Computed values

Formula, Symmetry, System, Functional, Remark, CBM effective mass [m₀]
rhombohedral Tl3AsS3, "R3m, no. 160", +2.25% shear strain between [0001] and [11-20], WC, -, 0.30
tetragonal Sn2GeSiO8, "I-4, no. 82", +0.75% biaxial strain in the (100) plane, GGA-PBEsol, -, 0.20
monoclinic Mo2WS4Se2, "Cm, no. 8", +1.5% uniaxial strain along [010], GFN1-xTB (tight binding), doubtful, 0.90
rhombohedral AlGa2LuS6, "R3, no. 146", "+4.5% biaxial strain in the (0001) plane, other dimensions held", rev-vdW-DF2, -, 0.15
AlB5P6, Cm, -1.6% uniaxial strain along [100], GGA-PBE, -, 0.31
orthorhombic HgCd4S5, "Imm2, no. 44", +3% biaxial strain in the (001) plane, LDA, -, 0.06
monoclinic Ga2PAs, "Cm, no. 8", -, GGA-PBEsol, -, 0.07
orthorhombic ZnHgPI, "Pmm2, no. 25", -2% biaxial strain in the (001) plane, mBJ, -, 0.24
tetragonal AlIn2As3, "I-4m2, no. 119", -, GLLB-SC, -, 0.04
Ca2TlTaO6, P4/mmm, -, r²SCAN+D3(BJ), doubtful: the gap is so narrow that the bands may be inverted, 0.48
monoclinic Ge5Si11, "Pm, no. 6", -, GGA-PBE, doubtful: the gap is so narrow that the bands may be inverted, 0.29
gamma-Ge3N4, -, at 6 GPa, r²SCAN, -, 0.37
ZrHfSe4, -, "nanosheet, +3% uniaxial strain along a shortest lattice vector", GGA-PBEsol, -, 0.28
ZrS2, Pca21, +1.5% uniaxial strain along [100], GFN1-xTB (tight binding), doubtful, 2.84
monoclinic Mo4SSe5Te2, "Pm, no. 6", -, PBE+rVV10L, doubtful, 0.54
hexagonal LiO, -, +1.5% biaxial strain in the (0001) plane, GGA-PBEsol, -, 0.92
tetragonal Li4NH, "I41/a, no. 88", -1% biaxial strain in the (100) plane, revPBE+D3(BJ), -, 0.66
cubic Ta2Ba2O7, "Fd-3m, no. 227", -, revTPSS, -, 0.80
tetragonal Hf2PbBaO6, "P4/mmm, no. 123", -2.4% biaxial strain in the (001) plane, vdW-DF, -, 0.64
rhombohedral MgCdC2S6, "R-3, no. 148", -, r²SCAN, -, 0.54
hexagonal SnBaGe3O9, "P-6c2, no. 188", at 16 GPa, SCAN, -, 0.41
trigonal InScYN3, "P3m1, no. 156", -, GGA-PBE, -, 0.47
tetragonal ZrSc2BaO6, "P4/mmm, no. 123", -, GGA-PBEsol, -, 0.75
LiVF3, R-3, +0.5% biaxial strain in the (0001) plane, WC, doubtful, 4.51